Calculated properties

the gas-phase dissociative ionization e⁻ + CHF2O → CHF2⁺ + O + 2 e⁻, parent molecule: difluoromethoxy radical | CCSD(T)//ωB97X-D3(BJ) (remark: not checked against measurements) | thermochemical threshold energy at 0 K: 12.86 eV
step in which adsorbed CCH2CH2CCCHCHC and adsorbed O react to give adsorbed CCHCH2CCCHCHC and adsorbed OH on Ru(0001) | rev-vdW-DF2 (remark: this method missed its lab check) | activation barrier from the separately adsorbed reactants: 1.65 eV
OH over fluorinated m-HfO2(001) (7.6 F_br per nm²), coverage 0.95 per nm², intact | HSE06-D3//r2SCAN+rVV10 (remark: not checked against measurements; one of several forms of this termination; the surface is metastable, as it has a lower form) | adsorption energy (negative if bound): -1.11 eV
4H-silicon carbide, F_C-V_C pair, 4H polytype, charge +2, spin 1/2, on the quasi-cubic site of C and the quasi-cubic site of C, about C1 symmetry, nucleus: Si with 3 C at 1.87 to 1.90 Å and 1 Si at 2.65 Å, with the most spin | r2SCAN on HSE06 geometries (remark: the isotropic part lacks core polarization) | isotropic ²⁹Si hyperfine coupling a: -263 MHz | axial ²⁹Si hyperfine coupling b (A∥ = a + 2b): -33.2 MHz